## In6TeO12 (space group R-3), interstitial O, in the growth that favours it most
r2SCAN with HSE06 band edges results
formation energy (E_F = E_g/2): 3.16 eV

## Ni₀.₈₇₅Zn₀.₁₂₅WO₄ (space group P2/c), chemically disordered alloy
r2SCAN+U results
mean absolute spin magnetic moment within Ni atomic spheres: 1.70 Bohr magnetons

## full-Heusler Ru₂TiSi(1 1 0) surface, outermost layer Ru₂TiSi, subsurface Ru₂TiSi
r2SCAN results
displacement of surface ruthenium atoms away from the middle of the slab: -0.10 angstrom
displacement of surface titanium atoms away from the middle of the slab: 0.05 angstrom
displacement of surface silicon atoms away from the middle of the slab: -0.02 angstrom

## RuIr₂(0001) surface (space group P3̄m1), outermost layer Ir, subsurface Ru
r2SCAN results
displacement of surface iridium atoms away from the middle of the slab: -0.04 angstrom

## epsilon-tungsten hemicarbide, dilute solid solution of aluminum
r2SCAN results
remark: it replaces W; with a chemical potential of 0.0 eV for the replaced atom
E_sol relative to the pure solute element: 0.10 eV

## BaDy₂PdO₅ (space group P4/mbm), nitrogen-for-oxygen substitution (N_{O}), 8k site at (0.36, 0.86, 0.26)
r2SCAN with HSE06 band edges results
remark: 4f levels left out
(0/-) acceptor level above the valence band: 1.79 eV
(0/-) acceptor level below the conduction band: 2.09 eV

## TmWO4Cl (space group P-1), (110) surface, ending in O over Cl and W
r2SCAN results
displacement of surface oxygen atoms away from the middle of the slab: -0.02 angstrom

## Y₃Cu₂(1 1 0) surface (space group Cmmm), outermost layer Y, subsurface Cu
r2SCAN results
displacement of surface yttrium atoms away from the middle of the slab: -0.15 angstrom

## argutite (germanium(IV) oxide), arsenic–arsenic defect pair (As_{Ge}–As_{Ge})
r2SCAN results
lowest obtained energy ΔE_min at 4.41 Å defect spacing and charge +2, measured from the closest-pair configuration: -0.11 eV

## ScCrC₂(0001) surface (space group P6₃/mmc), outermost layer C, subsurface Cr and, on the other side, outermost layer Sc, subsurface C
r2SCAN results
mean E_surf: 2.86 J m-2
average of the principal surface stresses (mean of both faces, tension positive): 2.1 N/m

## TiGe₂ (titanium digermanide) (space group Cmcm), (0 0 1) face, outermost layer TiGe₂, subsurface TiGe₂
r2SCAN results
surface energy per unit area: 1.12 J m-2

## Na₂Cr₂O₇ (sodium dichromate(VI)) (space group P1̄), (1 0 1) face, outermost layer O, subsurface NaO₂, from the bulk band edges
HSE06 results
CBM depth below vacuum: 4.46 eV